Computed values

When MnBe2B2 [I4/mmm, No. 139] is calculated with DFT-r2SCAN, the density is 4.00 g/cm³, the cohesive energy is 4.80 eV/atom and the states at Fermi level is 0.14 per eV per atom.

When SrMn2P2F [I4/mmm, No. 139] is calculated with DFT-r2SCAN, the density is 4.13 g/cm³, the energy above competing phases is 38 meV/atom, the cohesive energy is 4.31 eV/atom and the states at Fermi level is 0.06 per eV per atom.

We ran DFT-r2SCAN on BaP2N4 [Ima2, No. 46] and found that its density is 4.55 g/cm³ and its cohesive energy is 5.04 eV/atom.

We ran r2SCAN+rVV10 on NaCuSe [P4/nmm, No. 129] and found that its density is 4.99 g/cm³, its energy above competing phases is 37 meV/atom and its cohesive energy is 3.37 eV/atom.

We ran r2SCAN+U on Co2TeO6 [P-31c, No. 163] and found that its density is 6.03 g/cm³ and its energy above competing phases is 51 meV/atom.

We ran DFT-r2SCAN on breithauptite (nickel monoantimonide) [P63/mmc, No. 194] and found that its density is 8.75 g/cm³, its energy above competing phases is -76 meV/atom, its cohesive energy is 3.85 eV/atom and its states at Fermi level is 0.43 per eV per atom. Experiment gives NiSb (P63/mmc) a density of 8.74 g/cm³ (hexagonal, 298 K).

When Ti3C2 [P-3m1] is calculated with DFT-r2SCAN, the density is 4.61 g/cm³, the cohesive energy is 6.70 eV/atom and the states at Fermi level is 0.589 per eV per atom.

When BaMnCoP2 [P4/mmm, No. 123] is calculated with DFT-r2SCAN, the density is 5.34 g/cm³, the energy above competing phases is 15 meV/atom, the cohesive energy is 4.29 eV/atom and the states at Fermi level is 0.20 per eV per atom.

We ran DFT-r2SCAN on TaMo3Be8 [P3m1, No. 156] and found that its density is 7.04 g/cm³, its energy above competing phases is -6 meV/atom, its cohesive energy is 4.93 eV/atom and its states at Fermi level is 0.29 per eV per atom.

When La5Ge3 [C2/m, No. 12] is calculated with r2SCAN+rVV10, the density is 6.35 g/cm³, the energy above competing phases is 32 meV/atom, the cohesive energy is 4.99 eV/atom and the states at Fermi level is 0.93 per eV per atom.

We ran DFT-r2SCAN on BaSrTaMoO6 [P63/mmc] and found that its density is 7.29 g/cm³, its energy above competing phases is 39 meV/atom and its cohesive energy is 6.40 eV/atom.

When Li9Rh4Cd2In5 [Pmm2] is calculated with r2SCAN+rVV10, the density is 6.47 g/cm³, the cohesive energy is 2.99 eV/atom and the states at Fermi level is 0.375 per eV per atom.

When Ta2NbB2 [P4/mbm, No. 127] is calculated with DFT-PBE, the density is 12.46 g/cm³, the energy above competing phases is 2 meV/atom, the cohesive energy is 7.82 eV/atom and the states at Fermi level is 0.27 per eV per atom.

When Sn3Ir2Te3 [R-3, No. 148] is calculated with DFT-r2SCAN, the density is 8.93 g/cm³, the energy above competing phases is 39 meV/atom and the cohesive energy is 4.27 eV/atom.

When Lu6AgC2Bi [Fm-3m, No. 225] is calculated with DFT-r2SCAN, the density is 10.81 g/cm³, the cohesive energy is 5.22 eV/atom and the states at Fermi level is 0.21 per eV per atom.

When zinc blende lithium fluoride [F-43m, No. 216] is calculated with r2SCAN+U, the density is 2.18 g/cm³. Experiment gives LiF (Fm-3m) a density of 2.64 g/cm³ (single crystal, 295.4 K).